Simulation summary

crystal	symmetry	system	theory	remark	energy of formation [eV]
Mo₃WS₈	Pmm2, No. 25	neutral W on the Mo site (site 3 of 3), 24-atom supercell, elemental reference states	LDA	doubtful: it includes the strain energy of another functional's geometry	0.2